## N dangling bond (backed by two Si) near the interface of SiO2 on Si3N4 (model 2), distance from interface 2 into the amorphous Si$_{3}$N$_{4}$: 0.9 Å
hybrid DFT (HSE06) results
remark: one site in one model; the glass itself may hold the carrier; this method missed its lab check
E$_{t}$ − E$_{v}$ (0/-1), a-Si$_{3}$N$_{4}$: 0.99 eV

## the reaction CH3C* → CH3* + C* on Si-terminated C54-TiSi2(111)
rev-vdW-DF2 results
d$_{TS}$(C–C) of the breaking bond: 2.06 Å
TS imaginary mode frequency with a frozen slab (absolute value): 477 cm⁻¹
total net Bader charge of the adsorbed species in the TS geometry: -2.15 e
zero-point energy contribution to the forward activation barrier: -0.07 eV

## bare W(110) surface, tetrakis(dimethylamido)titanium adsorbed, 1.13 nm² supercell
r²SCAN+rVV10 results
shift in the slab cell's dipole moment caused by adsorption (positive end towards vacuum counted as positive): 1.11 e Å
ΔΦ$_{ads}$: -1.79 eV
zero-point correction to the adsorption energy, ΔE$_{ZPE}$: 0.06 eV
adsorption entropy ΔS$_{ads}$ at 250 °C and 1 bar, harmonic approximation: -307 J/(mol K)

## HCl/GaAs(110), clean surface, undissociated, 0.74 molecules/nm²
RPBE-D3//r²SCAN+rVV10 results
remark: the same calculation in r2SCAN+rVV10 missed its lab check; at best metastable, as a reacted form is lower in r2SCAN+rVV10
E$_{ads}$ (negative for stable adsorption): -0.22 eV

## single-silanol-terminated (101) surface of α-cristobalite SiO$_{2}$ with a hydroxyl density of 4.9 nm⁻², etch step (*O)3Si(CF3) + H2O(g) → (*O)3Si(OH) + CHF3(g) (H2O replacing CF3), 1.63 nm² surface cell
transition-state theory on RPBE//r²SCAN+rVV10 results
remark: r2SCAN+rVV10 missed its lab check on barriers; a higher saddle may lie on the way
log₁₀[r(1 Torr, 25 °C)/s⁻¹] for reaction from the gas phase (r per free site): -24.1
log₁₀[r(1 Torr, 250 °C)/s⁻¹] for reaction from the gas phase (r per free site): -13.0
log₁₀[r(1 Torr, 600 °C)/s⁻¹] for reaction from the gas phase (r per free site): -7.0
log10 of the elementary-step rate constant in s⁻¹ from the adsorbed state at T = 25 °C: -17.4
log10 of the elementary-step rate constant in s⁻¹ from the adsorbed state at T = 250 °C: -5.0

## polar Pca2₁ Hf$_{0.5}$Zr$_{0.5}$O$_{2}$ containing Ga on 6.25% of cation sites together with compensating O-site vacancies on 1.56% of O sites, (111)-oriented film at 0% epitaxial strain, biaxial, one Hf$_{15}$Zr$_{15}$Ga$_{2}$O$_{63}$ special quasirandom structure, uniform switching through the t-phase
HSE06 on r²SCAN+rVV10 geometries results
remark: not checked against measurements; the tetragonal structure is distorted
polarization switching barrier: 39.7 meV per formula unit

## conversion of MoO(NH$_{2}$)(OH)* and H* to MoO(NH$_{2}$)* and H$_{2}$O* on the mixed Mo–N termination of β-Mo$_{2}$N(001)
optB88-vdW//rev-vdW-DF2 results
remark: this method puts whole depositions too far uphill
reaction energy with each species adsorbed separately: 0.69 eV

## the gas-phase ion-pair formation e⁻ + SiFClBr2 → SiFBr2⁺ + Cl⁻ + e⁻
PBE0-D3(BJ)//ωB97X-D3(BJ) results
remark: not checked against measurements
thermochemical reaction threshold ΔE(0 K): 9.05 eV

## a shorted capacitor of polar (Pca21) ZrO2 (001) between Ir(111) electrodes, 8 cation planes thick, fcc Ir strained to fit the film, abrupt single-domain model, polarization counted from cubic fluorite
PBEsol on r²SCAN+rVV10 geometries results
remark: the same calculation in r2SCAN+rVV10 missed its lab check; the electrode is strained by up to 6.2%; includes any change in the interface's bonding
change in electron Schottky barrier height on polarization reversal (P away from minus toward the electrode): 0.27 eV

## amorphous indium gallium zinc oxide with an atomic ratio of In:Ga:Zn = 4:2:3, O atom (bonded to 2 In and 2 Zn; 3.90 Å from the defect) at interstitial H (charge +1; as a hydroxyl; nearest metals Zn at 2.3 Å, Zn at 2.4 Å, Zn at 2.4 Å, In at 2.5 Å and Ga at 3.0 Å)
LAK on r²SCAN geometries results
remark: such values missed their lab check; a learned potential made the glass
oxygen-17 quadrupolar coupling C_Q: 3.02 MHz

## bare α-Al2O3(0001), C atom (bonded to 3 H and Si; one of 3 alike) of intact adsorbed SiMe3Cl, coverage 0.73 per nm²
r²SCAN ΔSCF on r²SCAN+rVV10 geometries results
remark: not checked against measurements; at best metastable, as a reacted form is lower
C 1s binding energy shift relative to C bonded to 3 H and one Si in gas-phase SiMe3Cl: -0.39 eV
initial-state part of the C 1s shift (relative to C bonded to 3 H and Si in gaseous SiMe3Cl): 0.52 eV
final-state (screening) part of the C 1s shift (relative to C bonded to 3 H and Si in gaseous SiMe3Cl): -0.91 eV

## amorphous indium gallium zinc oxide with an atomic ratio of In:Ga:Zn = 1:2:1, O atom (bonded to 1 In and 2 Ga; 2.64 Å from the defect) at interstitial H (charge +1; as a hydroxyl; nearest metals Ga at 2.4 Å, Ga at 2.4 Å, Zn at 2.4 Å, Ga at 2.7 Å and Zn at 2.9 Å)
DFT (r2SCAN) results
remark: not checked against measurements; a learned potential made the glass; without the cell's charged background, about 0.2 eV higher per unit of positive charge; with the core hole its sign may differ
O 1s XPS binding energy shift (initial-state approximation) referenced to the mean of all O sites in the defect-free film: 0.31 eV
initial-state chemical shift of the O 1s XPS binding energy from the same atom's defect-free value: -0.02 eV